Computed values

At the MACE-MPA-0 (machine-learned potential) level, TiGeO4 (100) [Cmmm, orthorhombic] (9.6 Å film) shows a surface energy σ of 0.6 J/m^2. According to PBE, rock-salt LuSe (110) (15.9 Å film) has a surface energy σ of 0.8 J/m^2. According to PBE, CrTiC2 (10-10) [R-3m, rhombohedral] (5.1 Å film) (remark: doubtful) has a surface energy σ of 3.0 J/m^2. At the PBEsol level, AlIn2N3 (010) [Imm2, orthorhombic] (15.2 Å film) shows a surface energy σ of 1.7 J/m^2. At the PBEsol level, the (11-20) surface of Ti2NO [R-3m] (6.0 Å film) shows a surface energy σ of 2.6 J/m^2. At the PBEsol level, Fe2KAs2 (101) [I4/mmm, tetragonal] (7.1 Å film) shows a surface energy σ of 1.1 J/m^2. According to PW91, the (111) surface of Ta3Cu [Pm-3m] (7.0 Å film) (remark: doubtful: it includes the strain energy of another functional's geometry) has a surface energy σ of 2.4 J/m^2. At the PBEsol level, the (001) surface of Rh [Fm-3m] (9.5 Å film) shows a surface energy σ of 2.8 J/m^2. At the r2SCAN level, the (100) surface of BaCdAsF [P4/nmm] (8.8 Å film) shows a surface energy σ of 0.7 J/m^2. At the PBEsol level, MoNaO2 (11-20) [R-3m, rhombohedral] (8.5 Å film) shows a surface energy σ of 1.3 J/m^2. According to MACE-MPA-0+D3(BJ) (machine-learned potential), wurtzite-derived MgGeN2 (100) (13.8 Å film) has a surface energy σ of 2.1 J/m^2. According to MACE-MPA-0 (machine-learned potential), ZnHgSSe (11-20) [R3m, rhombohedral] (16.3 Å film) has a surface energy σ of 0.2 J/m^2. At the PBE level, the (010) surface of PtGe2 [Pnnm] (6.2 Å film) shows a surface energy σ of 1.0 J/m^2. According to PET-OMat-S (machine-learned potential), the (110) surface of HfTiGe2Si2 [F222] (4.3 Å film) has a surface energy σ of 1.2 J/m^2. At the LAK level, B1 LiCl (110) (14.3 Å film) (remark: doubtful: it includes the strain energy of another functional's geometry) shows a surface energy σ of 0.4 J/m^2. At the SevenNet-l3i5 (machine-learned potential) level, Cd3Mg3S3Te2Se (10-10) [P31m, trigonal] (6.5 Å film) shows a surface energy σ of 0.3 J/m^2. At the PET-OMat-S (machine-learned potential) level, ordered NiGe0.5Si0.5 (100) [Pmn21, orthorhombic] (6.7 Å film) shows a surface energy σ of 1.5 J/m^2. According to PBEsol, the (100) surface of Mg3Zn2O5 [C2/m] (4.3 Å film) has a surface energy σ of 2.6 J/m^2. According to SevenNet-0 (machine-learned potential), A-type Sc2O3 (0001) (11.1 Å film) has a surface energy σ of 0.4 J/m^2. According to SevenNet-0+D3(BJ) (machine-learned potential), the (110) surface of ZrTiO4 [C2/m] (3.6 Å film) has a surface energy σ of 0.7 J/m^2. According to LDA, ordered Mg0.75Zn0.25O (11-20) [R-3m, rhombohedral] (7.5 Å film) (remark: doubtful: it includes the strain energy of another functional's geometry) has a surface energy σ of 2.4 J/m^2. At the PET-OMat-S (machine-learned potential) level, VNbN2 (11-20) [P-6m2, hexagonal] (5.7 Å film) shows a surface energy σ of 2.1 J/m^2. According to PBE, MoTi2Si6 (001) [C222, orthorhombic] (13.0 Å film) has a surface energy σ of 1.9 J/m^2. At the r²SCAN+D3(BJ) level, the (110) surface of CsCl-type CsBr [Pm-3m] (12.0 Å film) (remark: doubtful: it includes the strain energy of another functional's geometry) shows a surface energy σ of 0.2 J/m^2. According to RPBE+D3, Be2CaGe2 (100) [P4/nmm, tetragonal] (5.9 Å film) (remark: doubtful: it includes the strain energy of another functional's geometry) has a surface energy σ of 1.1 J/m^2. At the RPBE level, ZrSiO4 (110) [I41/amd, tetragonal] (9.4 Å film) (remark: doubtful: it includes the strain energy of another functional's geometry) shows a surface energy σ of 1.0 J/m^2. At the PBEsol level, AlInScN3 (11-20) [P3m1, trigonal] (9.4 Å film) shows a surface energy σ of 2.2 J/m^2. At the PBE level, In2NP (100) [Pmn21, orthorhombic] (7.6 Å film) (remark: doubtful: it includes the strain energy of another functional's geometry) shows a surface energy σ of 0.7 J/m^2. According to PET-OMAD-S (machine-learned potential), the (110) surface of AlSb [F-43m] (6.6 Å film) has a surface energy σ of 0.6 J/m^2. At the EAM (force field) level, L10 FeNi (110) [P4/mmm, tetragonal] (10.7 Å film) shows a surface energy σ of 1.7 J/m^2. At the PBE level, the (100) surface of WTaSi4 [Cmmm] (4.6 Å film) shows a surface energy σ of 2.1 J/m^2. According to PBE+D3, the (11-20) surface of Cu2SeBr [R3m] (5.8 Å film) has a surface energy σ of 0.5 J/m^2.